Q: What does r²SCAN give for K$_4$GaBr$_5$ (I4) (+2% biaxial strain in the (001) plane)?
A: The strain along the (001) plane normal is -0.483 %.

Task: estimate the r²SCAN result for ZnPbP$_2$ (I-42d) (+2% biaxial strain in the (001) plane).
Answer: strain along the (001) plane normal -1.948 %

Q: What does r²SCAN give for SrCaHf$_2$N$_4$ (P4mm) (+0.8% biaxial strain in the (001) plane)?
A: The strain along the (001) plane normal is -0.710 %.

Q: What does GGA-PBEsol give for CdAs$_2$ (cadmium diarsenide) (I4$_1$22) (-2% biaxial strain in the (001) plane)?
A: The strain along the (001) plane normal is 1.712 %.